Simulation summary

At the r2SCAN level, PbCsSbBr6 [#149] shows a ΔH_f of -1.24 eV atom⁻¹.
According to PBEsol, Zr2N [#58] has a ΔH_f of -1.38 eV atom⁻¹.